Formula, Case, Theory, Remark, Result
"GaN(10-10), with one OH on each top Ga and one H on each top N", "C atom (in C3H9Si; bonded to 3 H and Si; one of 3 alike) of reacted SiMe3Cl (split into C3H10OSi (with OH from the slab, with no bond to the surface) and Cl (on Ga)), coverage 1.01 per nm²", PBEsol ΔSCF on r2SCAN+rVV10 geometries, not checked against measurements; other products may be lower, core-level C 1s binding-energy shift (relative to C bonded to 3 H and Si in gaseous SiMe3Cl) -1.41 eV
"hydroxylated hexagonal La2O3(0001), with 10.0 OH per nm²", "C atom (in C9H24HfN3; bonded to 2 H, N and C; one of 3 alike) of the adsorbed product of the step O-H* + Hf(NEtMe)4 → O-Hf(NEtMe)3* + HNEtMe, coverage 0.83 per nm²", HSE06 ΔSCF on r2SCAN+rVV10 geometries, "not checked against measurements; one of several forms of this termination; the surface is metastable, as it has a lower form; the product may have lower forms; a little less sure, as it converged slowly", "core-level C 1s binding-energy shift (relative to C bonded to 2 H, N and C in gaseous Hf(NEtMe)4) -1.41 eV"
F-terminated m-HfO2(-111) (18.3 F nm⁻²), "C atom (bonded to 3 F and C) of intact adsorbed CF3COOH, areal coverage of 0.76 per square nanometer", HSE06 ΔSCF on r2SCAN+rVV10 geometries, "not checked against measurements; the surface is metastable, as it has a lower form; a bond of the surface opens", core-level C 1s binding-energy shift (relative to C bonded to 3 F and C in gaseous CF3COOH) -0.05 eV
adsorbate-free Ru (0001) facet, "C atom (bonded to H and 2 C, and to Ru of the surface; one of 3 alike) of intact adsorbed ZrCp(NMe2)3, areal coverage of 0.99 per square nanometer", r2SCAN ΔSCF on r2SCAN+rVV10 geometries, "not checked against measurements; partly dissociated, with a bond stretched by over 18%", "core-level C 1s binding-energy shift (relative to C bonded to H, 2 C and Zr in gaseous ZrCp(NMe2)3, after adding the adsorbate-free surface's work function) -0.61 eV; initial-state part of the C 1s shift (relative to C bonded to H, 2 C and Zr in gaseous ZrCp(NMe2)3, after adding the adsorbate-free surface's work function) 1.97 eV; final-state (screening) part of the C 1s shift (relative to C bonded to H, 2 C and Zr in gaseous ZrCp(NMe2)3, after adding the adsorbate-free surface's work function) -2.58 eV"
adsorbate-free Si(100) with buckled Si-Si dimers in a p(2×2) arrangement, "C atom (in C5H7O; bonded to 3 H and C; one of 2 alike) of reacted acetylacetone (enol) (split into C5H7O (on Si) and OH (on Si)), areal coverage of 0.85 per square nanometer", HSE06 ΔSCF on r2SCAN+rVV10 geometries, "not checked against measurements; other products may be lower; less sure, as electrons probably drifted into a level that the hole pulls down", "core-level C 1s binding-energy shift (relative to C bonded to 3 H and C in gaseous Hacac, a mean over 2 such atoms) -0.79 eV"
4H-silicon carbide, "Fe_i defect, 4H polytype, charge -2, atom: C with 4 Si at 1.78 to 1.95 Å and 1 Fe at 2.03 Å, 2.0 Å from the defect", HSE06 ΔSCF on r2SCAN geometries, such values missed their lab check, core-level C 1s binding-energy shift (relative to the same site in the perfect crystal) -0.99 eV; core-level C 1s binding-energy shift (relative to the mean over C's sites in the perfect crystal) -1.02 eV
α-cristobalite SiO2(101) with 4.9 single silanols per nm², "C atom (in C16H36MgN4; bonded to 3 H and C; C-C 1.50 Å; one of 2 alike) of reacted bis(N,N'-diisopropylacetamidinato)magnesium (turned into C16H36MgN4 (with H2 from the slab, on O)), coverage 0.61 per nm²", HSE06 ΔSCF on r2SCAN+rVV10 geometries, not checked against measurements; other products may be lower, "core-level C 1s binding-energy shift (relative to C bonded to 3 H and C in gaseous Mg(iPr-amd)2, C-C 1.51 Å) 1.14 eV"
adsorbate-free Al (111) facet, "C atom (in C5H7O2; bonded to H and 2 C) of the adsorbed product of the step Cu(acac)2 → Cu(acac)* + acac*, areal coverage of 0.91 per square nanometer", PBEsol ΔSCF on r2SCAN+rVV10 geometries, not checked against measurements; the product may have lower forms, "core-level C 1s binding-energy shift (relative to C bonded to 4 H in gaseous CH4, after adding the adsorbate-free surface's work function) -2.37 eV"